Computed values

formula & case & functional & remark & result \\
\hline
α-cristobalite SiO2(101) slab bearing 4.9 single silanols (≡Si-OH) per square nanometer of surface & band of the bend of OH bonded to two Hf (mixed with the Hf-O stretch of OH bonded to two Hf; the lower in wavenumber of 2 such; one mode per cell) at the reacting site after the step Hf-O-H* + HfCl4 → Hf-O-HfCl3* + HCl (earlier: HfCl4 binds at O-H and loses Cl as HCl, then H2O replaces the grafted group's Cl with OH, releasing HCl (three times)), 1.6 nm² cell & DFT-PBEsol & not checked against measurements; the product may have lower forms; rough, from few k-points & absolute IR intensity A per cell (E ∥ surface, both directions summed) 90 km/mol \\
amorphous InGaZnO4 & O atom (neighbours Zn at 1.96 Å (which has 4 O), Zn at 1.97 Å (4 O), In at 2.06 Å (4 O); 2.31 Å from the defect) at interstitial H (charge -1; as H on metal; nearest metals In at 1.8 Å, Zn at 2.0 Å, In at 2.2 Å, In at 2.7 Å and Zn at 2.8 Å) & LAK on r2SCAN geometries & such values missed their lab check; a learned potential made the glass; usually not the lowest form at this charge & C_Q (e²qQ/h) of ¹⁷O -4.42 MHz; asymmetry parameter η of the electric field gradient tensor 0.62 \\
free-standing HfO2 slab (parent phase: polar orthorhombic Pca21, orientation: (011), cation layers: 8) & polar axis c, at +1.5% biaxial strain, with 1 × (OH⁻ added on the positive face and H⁺ added on the negative face) per 38 Å² cell & one-shot HSE06 on r2SCAN+rVV10 orbitals and geometries & not checked against measurements; sensitive to the arrangement of H; the k-mesh can miss a band edge & electron affinity of the P+ face measured from the bulk EC 2.11 eV; depth of the bulk conduction band minimum below the vacuum level of the negative polar face 0.54 eV \\